Computed values

rhombohedral CaOZr (R3m) was studied in r2SCAN, where its ρ_calc equals 4.73 g/cc, its formation energy ΔEcp relative to the most competing phases equals 53 meV atom⁻¹, its atomization energy per atom equals 5.63 eV per atom and its density of states at the Fermi level equals 0.27 per eV per atom.
Mg2Co (Fm-3m) was studied in r2SCAN, where its largest site-resolved magnetic moment equals 1.88 Bohr magnetons, its Js equals 0.00 T, its Fermi-level spin polarization magnitude equals 0.00 % and its FM stabilisation energy against the most favourable competing order equals -15 meV per magnetic atom.
Within G0W0 from r2SCAN (with r2SCAN's spin-orbit coupling added), orthorhombic O₃PbTi (Pbcm) is found to have a smallest direct bandgap in single-shot GW (G₀W₀) with spin–orbit effects of 5.02 eV and a smallest vertical gap minus band gap by single-shot GW including spin-orbit effects of 0.33 eV.
trigonal Mn₂O₆Re (P-31m) was studied in r2SCAN, where its ρ_calc equals 7.31 g/cc, its atomization energy per atom equals 5.33 eV per atom and its density of states at the Fermi level equals 0.33 per eV per atom.
Within r2SCAN, orthorhombic CoK₂O₃ (Cmce) is found to have a compression modulus of 41 GPa.
tetragonal AuMoN (P4/nmm) was studied in r2SCAN, where its heat of formation equals -0.1 eV per atom.
Within HSE06+D3, monoclinic As₄F₂₅Fe₂H₃O₂ (C2/m) is found to have a heat of formation of -2.1 eV per atom.
BaYFe4Si4 (P4/mmm) was studied in r2SCAN, where its atomic volume equals 18 Å³/atom.
tetragonal Ba₄FFeHfMnO₁₁Ta (P4₂/mmc) was studied in r2SCAN, where its atomic volume equals 14 Å³/atom.
Within r2SCAN+U+rVV10, MnFeO2(OH) (I41/a) is found to have a ρ_calc of 4.41 g/cc and a formation energy ΔEcp relative to the most competing phases of 64 meV atom⁻¹.
tetragonal CoGeNb (P4/nmm) was studied in PBEsol, where its shear modulus equals 98 GPa and its modulus of elasticity equals 255 GPa.
tetragonal Al₂Fe₃ (I4₁/amd) was studied in r2SCAN, where its ρ_calc equals 5.92 g/cc, its atomization energy per atom equals 4.42 eV per atom and its density of states at the Fermi level equals 0.429 per eV per atom.